Simulation summary

According to ωB97M-V//r²SCAN+rVV10, CO adsorbed on the amorphous InGaZnO4 surface carrying 6.9 OH per square nanometre (0.86 intact molecules per nm²) (remark: not checked against measurements; one small patch, and a learned potential made the glass; the surface is metastable, as it has a lower form; at best metastable, as a reacted form is lower in r2SCAN+rVV10; a bond of the surface opens) has an adsorption energy (negative if bound) of -0.12 eV.
According to vdW-DF2, HfCp2Cl2 adsorbed on bare θ-TaN(0001), ending in Ta (1.12 intact molecules per nm²) (remark: the same calculation in r2SCAN+rVV10 missed its lab check; partly dissociated, with a bond stretched by over 18%; the surface is metastable, as it has a lower form; at best metastable, as a reacted form is lower in r2SCAN+rVV10) has an adsorption energy (negative if bound) of -1.31 eV.
At the ωB97M-V//r²SCAN+rVV10 level, SiH2Cl2 on amorphous SiO2 carrying OSiMe3 and OH at 2.1 and 2.1 per nm², respectively (0.69 intact molecules per nm²) (remark: not checked against measurements; distant slab atoms move, so it may depend on the cell's size; one small patch, and a learned potential made the glass; the surface is metastable, as it has a lower form) shows an adsorption energy (negative if bound) of -0.51 eV.
At the r²SCAN+rVV10 level, Si2H6 on hydroxylated h-La2O3(0001) (10.0 OH/nm²) (0.83 intact molecules per nm²) (remark: not checked against measurements; one of several forms of this termination; the surface is metastable, as it has a lower form) shows an adsorption energy (negative if bound) of -0.55 eV.
At the vdW-DF2 level, RuCpEt(CO)2 adsorbed on TiN(111), with a full layer of O in the places of the next N, and H on one O in three (1.08 intact molecules per nm²) (remark: not checked against measurements; an idealized termination) shows an adsorption energy (negative if bound) of -0.78 eV.
According to r²SCAN+rVV10//rev-vdW-DF2, the SiH3Cl–MoSi2(110) adsorption system (tetragonal substrate, molybdenum/silicon surface termination) (remark: the same calculation in rev-vdW-DF2 missed its lab check) has an adsorption energy E_ads (negative = bound) of -1.63 eV and a ΔEf (vs. SiH4(g), HCl(g), H2(g)) of -2.42 eV.
According to r²SCAN+rVV10//rev-vdW-DF2, SiO/CoSi2(111) (Si-terminated) (remark: the same calculation in rev-vdW-DF2 missed its lab check) has an adsorption energy E_ads (negative = bound) of -2.85 eV and a ΔEf (vs. H2O(g), SiH4(g), H2(g)) of -1.09 eV.
At the rev-vdW-DF2//r²SCAN+rVV10 level, TaF5 adsorbed on the clean α-Al2O3(0001) surface (0.73 intact molecules per nm²) (remark: not checked against measurements; counts from the monomer, though the vapour can be largely dimers) shows an adsorption energy (negative if bound) of -4.03 eV.
At the RPBE-D3//r²SCAN+rVV10 level, AlMe2Cl adsorbed on Si(111), with one Cl on each top Si atom (coverage 0.87 per nm², intact) (remark: not checked against measurements; counts from the monomer, though the vapour can be largely dimers) shows an adsorption energy (negative if bound) of -0.34 eV.
At the r²SCAN+rVV10 level, N2 adsorbed on a free monolayer of MoS2 (coverage 0.72 per nm², intact) (remark: not checked against measurements) shows an adsorption energy (negative if bound) of -0.09 eV.
According to RPBE//rev-vdW-DF2, cyclo[CH(CH2CH3)CH2CH2CH2CH2] on Ni-terminated δ-Ni2Si(100) (axes b < a < c) (remark: the same calculation in rev-vdW-DF2 missed its lab check) has an adsorption energy E_ads (negative = bound) of 0.18 eV and a formation energy w.r.t. CH4(g) + H2(g) of 5.85 eV.
At the rev-vdW-DF2 level, CH3NH2 on the (321) surface of molybdenum (remark: this method missed its lab check) shows an adsorption energy E_ads (negative = bound) of -1.36 eV and a ΔEf (vs. CH4(g), NH3(g), H2(g)) of -0.33 eV.
According to optB88-vdW//rev-vdW-DF2, Ru(acac)2(CO)2 adsorbed on Ru(0001) (acac: acetylacetonate) (remark: the same calculation in rev-vdW-DF2 missed its lab check) has an adsorption energy E_ads (negative = bound) of -2.76 eV and an E_form using solid Ru and CH4, H2O and H2 gases as references of 11.02 eV.
According to ωB97M-V//r²SCAN+rVV10, SF6 adsorbed on fluorinated β-Ga2O3(010), with 2.9 terminal F and 8.7 bridging F per nm² (coverage 0.73 per nm², intact) (remark: not checked against measurements; the surface is metastable, as it has a lower form) has an adsorption energy (negative if bound) of -0.43 eV.
At the rev-vdW-DF2 level, SiClI3 adsorbate on the silicon-terminated (111) face of TiSi2 in the C54 structure (remark: this method missed its lab check) shows an adsorption energy E_ads (negative = bound) of -0.73 eV and a formation energy (gas-phase reference states: HCl, SiH4, HI, H2) of -3.48 eV.
At the RPA+rSE@PBEsol//r²SCAN+rVV10 level, HfCl4 adsorbate on a bare m-HfO2(001) slab (0.95 intact molecules per nm²) (remark: not checked against measurements; partly dissociated, with a bond stretched by over 18%; the surface is metastable, as it has a lower form; a bond of the surface opens) shows an adsorption energy (negative if bound) of -4.39 eV.
At the rev-vdW-DF2//r²SCAN+rVV10 level, acetic acid adsorbed on Si0.5Ge0.5(100)-(2×1), with one Cl on each dimer atom (coverage 0.82 per nm², intact) (remark: not checked against measurements; one random arrangement of the alloy) shows an adsorption energy (negative if bound) of -0.38 eV.
At the RPA@PBEsol//r²SCAN+rVV10 level, SiCl4 adsorbed on bare NiSi(010), in the setting Pnma, whose b is the shortest axis (coverage 0.89 per nm², intact) (remark: not checked against measurements; the thin slab distorts; the surface is metastable, as it has a lower form; at best metastable, as a reacted form is lower in r2SCAN+rVV10) shows an adsorption energy (negative if bound) of -0.86 eV.
According to optB88-vdW//rev-vdW-DF2, cyclic CH(CH2CH3)CH2CH2CH2CH2 adsorbed on the Rh(111) surface (remark: the same calculation in rev-vdW-DF2 missed its lab check) has an adsorption energy E_ads (negative = bound) of -1.00 eV and a formation energy w.r.t. CH4(g) + H2(g) of 3.65 eV.
According to rev-vdW-DF2//r²SCAN+rVV10, acetic acid adsorbed on amorphous Si3N4 with 4.3 NH2 and 4.3 NH per nm² (coverage 0.86 per nm², intact) (remark: not checked against measurements; one small patch, and a learned potential made the glass; the surface is metastable, as it has a lower form) has an adsorption energy (negative if bound) of -0.94 eV.
According to r²SCAN+rVV10, H2S on Cl-terminated Ge(111), all top-layer Ge dangling bonds capped by Cl (0.80 intact molecules per nm²) (remark: not checked against measurements) has an adsorption energy (negative if bound) of -0.15 eV.
According to rev-vdW-DF2//r²SCAN+rVV10, N2H4 adsorbed on bare Cu2O(111) (coverage 0.81 per nm², intact) has an adsorption energy (negative if bound) of -1.64 eV.
At the optB88-vdW//rev-vdW-DF2 level, the Al(CH3CH(CH2)CH3)2(Me-amd) adsorbate on the (Al,Rh)-terminated RhAl(110) slab (Me-amd: N,N'-dimethylacetamidinate) (remark: the same calculation in rev-vdW-DF2 missed its lab check) shows an adsorption energy E_ads (negative = bound) of -2.09 eV and an E_form using solid Al and CH4, NH3 and H2 gases as references of 6.00 eV.
According to r²SCAN+rVV10//rev-vdW-DF2, SiH3N(C(CH3)(NCH3))(CH3) adsorbed on Si-terminated NiSi2(111) (remark: the same calculation in rev-vdW-DF2 missed its lab check) has an adsorption energy E_ads (negative = bound) of -1.21 eV and a formation energy (gas-phase reference states: CH4, NH3, SiH4, H2) of 3.67 eV.
At the rev-vdW-DF2 level, SiCl4 on the unpassivated, W-terminated (0001) surface of WC (1.14 intact molecules per nm²) (remark: the same calculation in r2SCAN+rVV10 missed its lab check; at best metastable, as a reacted form is lower in r2SCAN+rVV10) shows an adsorption energy (negative if bound) of -0.80 eV.
According to rev-vdW-DF2, HCHO on β-Mo2N(001) with both Mo and N atoms in the terminating layer (remark: this method missed its lab check) has an adsorption energy E_ads (negative = bound) of -2.32 eV and a ΔEf (vs. CH4(g), H2O(g), H2(g)) of 0.02 eV.
At the rev-vdW-DF2//r²SCAN+rVV10 level, acetylacetone (enol) adsorbed on bare bixbyite Y2O3(111) (0.52 intact molecules per nm²) (remark: at best metastable, as a reacted form is lower in r2SCAN+rVV10) shows an adsorption energy (negative if bound) of -1.99 eV.
At the optB88-vdW//rev-vdW-DF2 level, H2 adsorbed on Si-terminated MnP-type RhSi(011) (axes b < a < c) (remark: the same calculation in rev-vdW-DF2 missed its lab check) shows an adsorption energy E_ads (negative = bound) of -0.07 eV.
At the RPBE-D3//r²SCAN+rVV10 level, O3 on hydroxylated bixbyite In2O3(111) with 3.4 bridging OH per nm² (0.56 intact molecules per nm²) (remark: not checked against measurements) shows an adsorption energy (negative if bound) of -0.46 eV.
According to r²SCAN+rVV10//rev-vdW-DF2, Ni(CO)4 on Al/Ni-terminated NiAl(110) with 12.8 preadsorbed Al atoms/nm² (0.94 nm² surface supercell) (remark: the same calculation in rev-vdW-DF2 missed its lab check on clean surfaces; the surface itself rearranges; an adsorbed state may be short-lived) has an adsorption energy E_ads (negative = bound) of -0.77 eV.
According to ωB97M-V//r²SCAN+rVV10, SiHCl3 adsorbed on AlN(0001), with NH2 on three in four of the top Al atoms and NH3 on the rest (coverage 1.00 per nm², intact) (remark: not checked against measurements; the slab has an unscreened polarization field) has an adsorption energy (negative if bound) of -0.43 eV.
According to rev-vdW-DF2//r²SCAN+rVV10, CH3F adsorbed on hydroxylated anatase TiO2(001), with 4.7 terminal OH per nm² (coverage 0.78 per nm², intact) (remark: not checked against measurements; the real surface's reconstruction is left out) has an adsorption energy (negative if bound) of -0.36 eV.